Relaxed structures from a DFT study of Ti on Mg's site next to a vacancy of Mg in MgO (Fm-3m)

They can include metastable forms, forms that only their symmetry keeps from distorting, and reference structures, such as a clean host or a free molecule. Many lattices were held, and may come from another functional. Learned potentials proposed many of the starting structures, and made any amorphous part.

A supercell with the defect (78 Mg, 80 O and 1 Ti atoms, charge -1, net moment 1 μB), relaxed in HSE06:
159
Lattice="4.2038 8.4076 -8.4076 8.4076 8.4076 4.2038 8.4076 -8.4076 4.2038" pbc="T T T"
Mg 4.202 6.305 -6.292
O 6.317 6.307 -6.289
Mg 6.295 8.398 -6.317
O 8.409 2.102 -4.203
Mg 10.514 2.095 -4.208
O 12.61 2.11 -4.199
Mg 4.208 4.201 -4.203
O 6.308 4.203 -4.201
Mg 8.406 4.197 -4.211
O 10.509 4.206 -4.206
Mg 12.61 4.205 -4.194
O 4.2 6.305 -4.196
Mg 6.302 6.305 -4.209
O 8.411 6.309 -4.209
Mg 10.514 6.305 -4.208
O 6.309 8.41 -4.2
Mg 8.408 8.413 -4.222
O 10.505 8.405 -4.203
Mg 12.612 8.41 -4.202
O 8.408 10.506 -4.201
Mg 10.522 10.521 -4.217
O 12.609 10.492 -4.191
O 10.509 12.611 -4.204
O 12.61 14.72 -4.07
Mg 8.409 6.288 -2.15
Mg 6.313 0.006 -2.1
O 8.411 0.001 -2.106
Mg 10.518 -0.008 -2.109
O 12.61 0.014 -2.084
O 2.112 2.113 -2.105
Mg 4.205 2.097 -2.096
O 6.309 2.108 -2.101
Mg 8.411 2.109 -2.095
O 10.51 2.104 -2.102
Mg 12.608 2.093 -2.107
O 14.712 2.097 -2.103
O 4.207 4.204 -2.101
Mg 6.313 4.21 -2.095
O 8.41 4.206 -2.105
Mg 10.505 4.208 -2.095
O 12.61 4.202 -2.098
Mg 14.711 4.196 -2.101
O 16.796 4.189 -2.105
O 6.3 6.31 -2.111
O 10.52 6.31 -2.111
Mg 12.609 6.304 -2.094
O 14.707 6.305 -2.105
Mg 16.792 6.301 -2.097
O 8.409 8.415 -2.092
Mg 10.521 8.403 -2.111
O 12.609 8.408 -2.094
Mg 14.71 8.414 -2.101
O 16.796 8.423 -2.104
Mg 8.412 10.513 -2.115
O 10.506 10.503 -2.096
Mg 12.613 10.521 -2.112
O 14.712 10.514 -2.102
Mg 10.522 12.622 -2.114
O 12.609 12.599 -2.082
Mg 14.701 12.621 -2.114
Mg 18.982 6.303 -0.066
O 8.408 6.385 -0.143
Mg 6.308 -2.101 0.001
O 8.405 -2.103 0.002
Mg 10.508 -2.1 -0.002
O 2.097 0.001 -0.007
Mg 4.202 -0.008 -0.005
O 6.31 -0.002 -0.001
Mg 8.411 0.001 -0.006
O 10.51 -0.002 0.003
Mg 12.607 0.005 -0.001
Mg 2.097 2.094 -0.005
O 4.205 2.103 -0.002
Mg 6.315 2.109 0.01
O 8.409 2.087 -0.015
Mg 10.501 2.108 0.009
O 12.611 2.105 0.002
Mg 14.712 2.102 -0.004
Mg 4.206 4.205 0.011
O 6.314 4.215 -0.002
O 10.502 4.214 -0.001
Mg 12.609 4.205 0.011
O 14.716 4.198 0.001
Mg 16.826 4.212 -0.013
O 12.631 6.307 -0.013
Mg 14.717 6.303 0.001
O 16.798 6.304 0.012
O 10.504 8.402 0.009
Mg 12.626 8.402 0.011
O 14.716 8.411 0.001
Mg 16.82 8.399 -0.004
O 18.922 8.409 -0.006
Mg 10.528 10.518 0.006
O 12.611 10.503 0.002
Mg 14.716 10.512 0
Mg 8.408 4.243 0.065
Mg 6.309 6.286 0.063
Mg 10.508 6.286 0.064
Ti 8.408 8.324 0.073
Mg 6.296 -4.202 2.101
O 8.407 -4.201 2.095
Mg 10.518 -4.203 2.105
Mg 4.191 -2.102 2.088
O 6.308 -2.103 2.104
Mg 8.408 -2.1 2.1
O 10.506 -2.103 2.099
Mg 12.617 -2.103 2.106
O 4.2 0 2.099
Mg 6.302 0.001 2.097
O 8.407 -0.009 2.102
Mg 10.511 0.002 2.102
O 12.616 0 2.107
Mg 14.704 -0.005 2.094
Mg 4.211 2.11 2.097
O 6.292 2.085 2.1
Mg 8.408 2.088 2.102
O 10.522 2.085 2.101
Mg 12.6 2.111 2.103
O 14.719 2.092 2.108
O 8.407 4.071 2.093
O 12.632 4.19 2.103
Mg 14.716 4.199 2.099
O 16.817 4.193 2.107
Mg 6.37 4.268 2.104
Mg 10.444 4.269 2.105
O 6.163 6.311 2.095
O 10.652 6.311 2.095
Mg 12.635 6.301 2.11
O 14.722 6.304 2.105
Mg 16.827 6.306 2.09
O 18.902 6.305 2.12
Mg 10.49 8.345 2.122
O 12.632 8.422 2.101
O 8.408 8.552 2.057
Mg 8.407 4.273 4.134
Mg 10.442 6.303 4.138
O 10.504 -4.204 4.202
O 8.409 -2.103 4.202
Mg 10.507 -2.103 4.202
O 12.592 -2.1 4.187
O 10.504 -0.002 4.204
Mg 12.596 -0.005 4.213
O 14.72 -0.006 4.213
Mg 10.496 2.114 4.194
O 12.612 2.098 4.204
Mg 14.695 2.11 4.211
O 16.816 2.056 4.195
O 10.508 4.205 4.202
Mg 12.598 4.214 4.193
O 14.724 4.197 4.204
Mg 16.818 4.214 4.197
O 18.91 4.198 4.207
O 12.631 6.305 4.217
Mg 8.407 8.342 4.159
Mg 14.733 -0.063 6.325
Mg 12.611 2.099 6.305
O 14.703 2.114 6.301
Mg 16.815 2.141 6.33
O 12.609 4.203 6.303
